DFT results

Q: What does r2SCAN give for Al3RhY10 (space group P63/mmc) (remark: without LO-TO splitting)?
A: The highest-frequency Γ mode without LO–TO splitting is 244 cm^-1.

Task: estimate the r2SCAN result for Ba2AgP2O8 (space group C2/m).
Answer: specific heat at constant volume at 298 K 0.403 J g⁻¹ K⁻¹

Task: estimate the r2SCAN result for ZrCuSiAs-type ZnLaAsO (space group P4/nmm).
Answer: specific heat at constant volume at 298 K 0.308 J g⁻¹ K⁻¹

Task: estimate the r²SCAN+rVV10 result for BiAgCa (space group P63mc).
Answer: E_f -0.7 eV/atom

Q: What does r²SCAN + SOC give for SnHgS (space group Cmcm) (remark: The undoped crystal's own electrons and holes change the coefficient by 10 μV/K or more up to 10²⁰ per cm³ at 300 K, up to 10²⁰ at 600 K and up to 10²⁰ at 900 K, and the second set's often at heavier doping and lower temperature too. Those values, of which some even have their sign reversed, hang on the overlap, and on giving electrons and holes the same relaxation time. r2SCAN can close a real gap. HSE06 gives these bands no gap)?
A: The intrinsic a-axis conductivity per unit relaxation time (σ_a/τ) at T = 300 K is 28 ×10¹⁸ per Ω m s, the intrinsic a-axis conductivity per unit relaxation time (σ_a/τ) at T = 600 K is 31 ×10¹⁸ per Ω m s, the intrinsic a-axis conductivity per unit relaxation time (σ_a/τ) at T = 900 K is 34 ×10¹⁸ per Ω m s, the σ_bb/τ at zero doping and T = 300 K is 24 ×10¹⁸ per Ω m s, the σ_bb/τ at zero doping and T = 600 K is 26 ×10¹⁸ per Ω m s and the σ_bb/τ at zero doping and T = 900 K is 30 ×10¹⁸ per Ω m s.

Task: estimate the HSE06 + SOC result for electron transport in rhombohedral molybdenum disulfide.
Answer: S at carrier concentration 1e+18 cm⁻³ and T = 900 K -748 μV K⁻¹, S at carrier concentration 1e+19 cm⁻³ and T = 900 K -551 μV K⁻¹, S at carrier concentration 1e+20 cm⁻³ and T = 900 K -354 μV K⁻¹ and S at carrier concentration 1e+21 cm⁻³ and T = 900 K -171 μV K⁻¹

Task: estimate the r2SCAN result for Ag2IrMg2 (space group I4/mmm).
Answer: temperature coefficient of resistivity at 300 K 0.35 % per K, specific electrical resistance at 77 K 1.2 micro-ohm cm, 8 nm wire resistivity at 300 K along the best of three axes 20 micro-ohm cm, electronic mean free path λ at T = 300 K weighted by contribution to the current 21 nm, τ_Drude (300 K) 20 fs and electron thermal conductivity k_e at 300 K (WF law) 120 W m⁻¹ K⁻¹

Q: What does r2SCAN give for pseudolyonsite (copper(II) orthovanadate)?
A: The average Cu vibrational frequency ω_av is 202 cm^-1, the average V vibrational frequency ω_av is 402 cm^-1 and the average O vibrational frequency ω_av is 440 cm^-1.